Calculated properties

We ran r2SCAN on r2SCAN+rVV10 geometries on a free-standing (111) film of 8 cation layers cut from non-polar orthorhombic (Pbcn) Hf0.5Zr0.5O2 (indexed on a 4.9 × 5.7 × 5.2 Å cell, Hf and Zr in alternate planes, bare) (remark: not checked against measurements) and found that its E(parent bulk) − E(monoclinic P21/c bulk) is 107.4 meV per cation.